Formula  System  Functional  Remark  Result
interfacial N dangling bond backed by three Ga, with F added, in SiO₂ on the polar faces of GaN  1.1 Å deep in GaN, interface 2, N-face (0001̄) GaN/SiO₂  DFT-HSE06  one site in one model; the site was built around H, so may be tight; a lower structure may be missing; not checked against measurements  F dissociation energy to an interstitial site 4.9 Å into GaN, EF at EV of GaN (positive if bound) 3.53 eV; dissociation energy to interstitial F 4.9 Å inside the GaN, Fermi level at the middle of the GaN band gap 1.92 eV
F-decorated V_N near the interface between Si₃N₄ and the polar GaN surfaces  6.0 Å deep in GaN, interface 2, N-face (0001̄) GaN/Si₃N₄  DFT-r2SCAN  one site in one model; not checked against measurements  F dissociation energy to an interstitial site 4.9 Å into GaN, EF at EV of GaN (positive if bound) 5.71 eV; dissociation energy to interstitial F 4.9 Å inside the GaN, Fermi level at the middle of the GaN band gap 4.26 eV; fluorine binding energy (> 0 if bound) relative to the interstitial 4.9 Å within GaN, EF at the CBM of GaN 2.58 eV